Co2MoTi3Si2Ge (space group Imm2, #44) | r2SCAN | density: 6.549 g/cm³ | mean distance to the nearest neighbour: 2.421 Å | lattice constant a: 6.899 Å | lattice constant b: 10.86 Å | lattice constant c: 6.585 Å
Ga2PtMn (space group P4/mmm, #123) | PBEsol (remark: not the ground state) | density: 11.79 g/cm³ | mean distance to the nearest neighbour: 2.619 Å | lattice constant a: 2.788 Å | lattice constant c: 7.059 Å | mean distance from the Pt site to its 12 nearest neighbours: 2.731 Å